Computed values

a-InGaZnO₄, O atom (bonded to 1 In, 2 Ga and 1 Zn; 2.94 Å from the defect) at an O vacancy holding two H (charge +2; as one H on metal and a hydroxyl; the missing O was bonded to 3 In and 1 Ga; nearest metals In at 2.1 Å, In at 2.2 Å, Ga at 2.3 Å, In at 2.4 Å and Ga at 3.4 Å) by HSE06 on r²SCAN geometries (remark: such values missed their lab check; a learned potential made the glass; the sign means little, as η is near 1) -> ¹⁷O NMR quadrupolar coupling parameter C_Q -1.21 MHz